At the r²SCAN level, an O atom (bonded to 1 In and 2 Ga; 3.90 Å from the defect) at an O vacancy (charge +2; the missing O was bonded to 1 In and 1 Ga; nearest metals In at 2.4 Å, Ga at 2.5 Å, In at 3.0 Å, Ga at 3.3 Å and Zn at 3.3 Å) in amorphous InGaZnO4 of low density (4.75 g/cm³) (remark: not checked against measurements; a learned potential made the glass; includes a lasting rearrangement of the glass; without the cell's charged background, about 0.2 eV higher per unit of positive charge; with the core hole its sign may differ) shows an initial-state O 1s core-level shift (CLS) from the mean O binding energy in the defect-free film of 0.39 eV and an initial-state O 1s core-level binding energy shift relative to the same atom in the defect-free structure of 0.29 eV.